orthorhombic PbS in Cmcm, No. 63, hole transport | r2SCAN + SOC (remark: The undoped crystal's own electrons and holes change the coefficient by 10 μV/K or more up to 10¹⁸ per cm³ at 900 K, and the second set's often at heavier doping and lower temperature too. Those values hang on the gap, and on giving electrons and holes the same relaxation time. r2SCAN usually makes a gap too narrow. HSE06 gives these bands a gap of 1.29 eV) | thermoelectric power at 900 K and a carrier density of 1e+18 cm⁻³ 621 uV/K | thermoelectric power at 900 K and a carrier density of 1e+19 cm⁻³ 461 uV/K | thermoelectric power at 900 K and a carrier density of 1e+20 cm⁻³ 272 uV/K | thermoelectric power at 900 K and a carrier density of 1e+21 cm⁻³ 127 uV/K
hexagonal InLa3NiS7 in P6_3, No. 173 | r2SCAN | rms thermal displacement of La atoms parallel to c at 298 K 0.103 angstrom | r.m.s. amplitude of thermal vibration of La transverse to the c-axis at T = 298 K 0.095 angstrom | rms thermal displacement of Ni atoms parallel to c at 298 K 0.106 angstrom | r.m.s. amplitude of thermal vibration of Ni transverse to the c-axis at T = 298 K 0.098 angstrom | rms thermal displacement of In atoms parallel to c at 298 K 0.085 angstrom | r.m.s. amplitude of thermal vibration of In transverse to the c-axis at T = 298 K 0.112 angstrom
monoclinic ordered Bi2Te2.5Se0.5 in C2/m, No. 12, conduction-band electrons | r2SCAN + SOC (remark: The undoped crystal's own electrons and holes change the coefficient by 10 μV/K or more up to 10²⁰ per cm³ at 300 K, up to 10²⁰ at 600 K and up to 10²¹ at 900 K, and the second set's often at heavier doping and lower temperature too. Those values hang on the overlap, and on giving electrons and holes the same relaxation time. r2SCAN can close a real gap. HSE06 gives these bands no gap) | thermoelectric power at 900 K and a carrier density of 1e+18 cm⁻³ -48 uV/K | thermoelectric power at 900 K and a carrier density of 1e+19 cm⁻³ -48 uV/K | thermoelectric power at 900 K and a carrier density of 1e+20 cm⁻³ -53 uV/K | thermoelectric power at 900 K and a carrier density of 1e+21 cm⁻³ -68 uV/K
orthorhombic Co2Sb2ScTa in Pmn2_1, No. 31 | r2SCAN | static dielectric constant 25.5